r2SCAN+rVV10 gives K3NaAg2P2 [Pm] a hole mass (at 5° from c) of 1.7 m_e, a hole mass (along b) of 1.8 m_e and a hole mass (at 5° from the normal to the bc plane) of 3.8 m_e.

r2SCAN+U gives CoReO4 [Cmmm] a hole mass (along c) of 0.66 m_e and a hole mass (along b) of 1.2 m_e.

r2SCAN+rVV10 predicts that C7H14O2Cl2 [P1] has a hole mass (at 13° from [10−1]) of 2.8 m_e, a hole mass (at 14° from a) of 21 m_e and a hole mass (at 12° from the normal to the ac plane) of 22 m_e.

r2SCAN+rVV10 predicts that CaHfBr6 [P-31m] has a hole mass (in the ab plane) of 1.9 m_e and a hole mass (along c) of 6.2 m_e.

r²SCAN gives RbTa3O6(TeO3)2 [Pbcm] a hole mass (along a) of 2.3 m_e and a hole mass (along b) of 14 m_e.

r2SCAN+U predicts that PbCdCoO4 [Imma] has a hole mass (along a) of 1.6 m_e, a hole mass (along b) of 2.3 m_e and a hole mass (along c) of 16 m_e.

r2SCAN+rVV10 gives Rb2SiS4 [C2/m] a hole mass (along b) of 0.54 m_e, a hole mass (at 9° from [10−1]) of 7.1 m_e and a hole mass (at 17° from [101]) of 18 m_e.

r²SCAN gives Li3Mn2USe6 [C2/m] a hole mass (along b) of 0.43 m_e, a hole mass (at 2° from [101]) of 0.75 m_e and a hole mass (along [10−1]) of 1.5 m_e.

r2SCAN+rVV10 gives Cs2Ag2SeS [P21/m] a hole mass (along b) of 2.0 m_e, a hole mass (at 3° from c) of 2.3 m_e and a hole mass (at 3° from the normal to the bc plane) of 8.4 m_e.

r2SCAN+rVV10 gives KGaI2 [Cm] a hole mass (along b) of 0.36 m_e, a hole mass (at 7° from a) of 0.40 m_e and a hole mass (at 7° from the normal to the ab plane) of 0.47 m_e.

r²SCAN gives HfH2S [R3m] a hole mass (in the ab plane) of 0.17 m_e and a hole mass (along c) of 4.1 m_e.

r2SCAN+rVV10 gives CsAgHgSe2 [Cmme] a hole mass (along b) of 0.39 m_e, a hole mass (along a) of 0.96 m_e and a hole mass (along c) of 1.4 m_e.